Calculated properties

r2SCAN+rVV10 gives the BaCu<sub>4</sub>As<sub>2</sub>(0001) surface in R-3m a specific surface energy of 1.1 J m⁻².
GGA-PBEsol predicts that the LiY<sub>6</sub>Ni<sub>2</sub>(101) surface in Immm (no spin) has a specific surface energy of 1.1 J m⁻².
r2SCAN+rVV10 predicts that the (001) surface of PbTe2 in I4/mcm has a specific surface energy of 0.4 J m⁻².
r2SCAN+rVV10 predicts that the Nb<sub>2</sub>AuAl<sub>3</sub>(11-20) surface in P6<sub>3</sub>/mmc has a specific surface energy of 2.2 J m⁻².
r2SCAN+rVV10 predicts that the (010) surface of Sn2P2Se6 in P21/c has a specific surface energy of 0.3 J m⁻².
r²SCAN predicts that the Zr<sub>3</sub>Ru(103) surface in P4/mmm has a specific surface energy of 1.8 J m⁻².
r2SCAN+rVV10 gives the Pr<sub>2</sub>NCl(0001) surface in P6<sub>3</sub>/mmc a specific surface energy of 0.8 J m⁻².
r²SCAN gives the Hf<sub>3</sub>Ti<sub>2</sub>Al<sub>3</sub>(10-11) surface in P6<sub>3</sub>/mcm a specific surface energy of 2.1 J m⁻².
r2SCAN+rVV10 predicts that the (11-1) surface of Cu2CdSnTe2Se2 in C2 (remark: may be polar) has a specific surface energy of 0.5 J m⁻².
r2SCAN+rVV10 gives the CaY<sub>2</sub>Ge<sub>4</sub>O<sub>12</sub>(211) surface in P4/nbm (remark: perhaps lowered by a distortion) a specific surface energy of 1.4 J m⁻².
r²SCAN predicts that the ordered Mg<sub>0.75</sub>Cd<sub>0.25</sub>Fe<sub>2</sub>(11-26) surface in R3m has a specific surface energy of 1.6 J m⁻².
r²SCAN predicts that the Y<sub>2</sub>MgGa<sub>2</sub>(100) surface in P4/mbm has a specific surface energy of 1.3 J m⁻².